Within HSE06 ΔSCF on r2SCAN+rVV10 geometries, a C atom (bonded to 3 H and S) of intact adsorbed MeSH on fluorinated monoclinic HfO2(-111) surface (18.3 F/nm²) (coverage 0.76 per nm²) (remark: its lab check passed, but had no case like this; the surface is metastable, as it has a lower form; a bond of the surface opens) is found to have a core-level C 1s binding energy (from the vacuum level of the adsorbate-free surface, calibrated to one measured line) of 291.58 eV.
A C atom (bonded to 3 H and C) of intact adsorbed Pt(MeCp)Me3 on F-terminated amorphous Al2O3 (7.2 F nm⁻²) (coverage 0.90 per nm²) was studied in HSE06 ΔSCF on r2SCAN+rVV10 geometries (remark: its lab check passed, but had no case like this; one small patch, and a learned potential made the glass; the surface is metastable, as it has a lower form), where its core-level C 1s binding energy (from the vacuum level of the adsorbate-free surface, calibrated to one measured line) equals 291.02 eV.